Simulation summary

When Sc3AgS [No. 62] is calculated with hybrid DFT (HSE06), the theoretical bandgap energy is 0.0 eV.

We ran hybrid DFT (HSE06) on Sr6ScGa(BO3)6 [R-3] and found that its theoretical bandgap energy is 6.7 eV.